First-principles data

Task: estimate the DFT (r2SCAN) result for a freestanding sheet of In4SSe2Te (remark: doubtful).
Answer: ionization energy 6.02 eV